DFT results

With v2-sregTM, we obtain for GaScAlN2P (Cm) a computed band gap of 1.09 eV.